{"compound": "orthorhombic Rh₂Si", "space_group": "Pnma, #62", "system": "(012) slab, outer planes as cut: Si/Si/Rh/Rh at depths of 0.0/0.2/0.4/0.5 Å, axes: 5.5 × 3.9 × 7.4 Å", "method": "RPBE//rev-vdW-DF2", "remark": "not checked against measurements", "work function [eV]": 4.6}
{"compound": "polar orthorhombic HfO₂", "space_group": "Pca2₁, #29", "system": "Mn diffusing interstitially, path: the lowest for long-range travel along one line, charge 0", "method": "r²SCAN", "remark": "a change of spin could lower the barrier; not checked against measurements", "migration energy barrier [eV]": 2.20}
{"compound": "RuAl", "space_group": "Pm-3m", "system": "C trapped at a vacancy of Al, C next to 4 Ru and 1 Al, including the vacancy's formation, C taken from CH4 with release of H2, removed Al referred to the pure element", "method": "r2SCAN+rVV10 on rescaled r2SCAN geometries", "remark": "not checked against measurements", "solution energy E_sol excluding zero-point energy [eV]": 5.22, "ΔE_sol (with r2SCAN ZPE correction) [eV]": 4.65}
{"compound": "gaseous NbFCl4", "method": "PBE0-D3(BJ)", "μ [D]": 0.16, "E(HOMO) [eV]": -9.34, "calculated HOMO-LUMO separation [eV]": 5.35, "E_ZPVE [kJ mol⁻¹]": 19.9, "S°(298 K) [J/(mol K)]": 391, "harmonic vibrational frequency of the most intense IR band [cm-1]": 442}